Computed values

A surface Ge atom (bonded to 3 Si, and to In of the adsorbate; 0.3 Å below the adsorbate-free surface's top heavy atom) beside reacted InMe3 (split into CH3In (on Ge and Si), CH3 (on Ge) and CH3 (on Si)) on adsorbate-free (100) surface of Si0.5Ge0.5 with p(2×2)-ordered tilted dimers (coverage 0.82 × 10¹⁴ cm⁻²) was studied in r2SCAN+rVV10 (remark: one random arrangement of the alloy; other products may be lower), where its shortest Ge–Si bond equals 2.43 Å, its longest Ge–Si bond length equals 2.46 Å and its surface–adsorbate Ge–In bond length equals 2.70 Å.